Computed values

AlSnAsSe in P4/mmm
functional: DFT-PBE
calculated bandgap: 0.00 eV

TaSiC2 in P6_3mc, +2.25% biaxial strain parallel to (0001)
functional: DFT-PBE
calculated bandgap: 0.00 eV

wurtzite MgTe in P63mc, +4.5% biaxial strain in the (10-10) plane
functional: DFT-HSE06
calculated bandgap: 2.73 eV
measured: unstrained MgTe (β, wurtzite, P63mc): band gap 3.49 eV (direct)

BaPbTi2O6 in P4/mmm
functional: DFT-PBE
calculated bandgap: 1.92 eV